Simulation summary

PBEsol predicts that orthorhombic K<sub>2</sub>CoSe<sub>2</sub> (space group Ibam) (remark: not the ground state) has a net magnetic moment μ of 0.60 μB/atom.
PBEsol predicts that Ba2ZrMnO6 (space group P4/mmm) has a net magnetic moment μ of 0.30 μB/atom.
r2SCAN gives monoclinic BaCuCrF<sub>7</sub> (space group C2) a net magnetic moment μ of 0.20 μB/atom.
r2SCAN predicts that Fe3Si (space group Fm-3m) (at 20 GPa) has a net magnetic moment μ of 1.44 μB/atom. In experiments on Fe3Si (D0_3, Fm-3m) at ambient pressure, the saturation moment per atom is 1.15 μB (polycrystal, 300 K, MPMS magnetometry).